Computed values

Compound & Symmetry & Case & Theory & Result \\
\hline
SbSeI & P6$_{3}$mc & - & r2SCAN+D4 & calculated smallest direct gap 1.465 eV \\
BiCdBaH & P4/nmm & with the lattice vectors of BaCdBiF & TASK & calculated smallest direct gap 0.773 eV \\
TiAs2O6F2 & P-3m1 & on the lattice of TiP2O6F2 & HSE06+D3 & calculated smallest direct gap 4.562 eV; hole mass (harmonic mean over directions) 1.712 m_e \\
SiNH$_{6}$F & R3m & P = 1 GPa & HSE06+D3 & calculated smallest direct gap 6.592 eV; median energy of the optical transitions 12.07 eV \\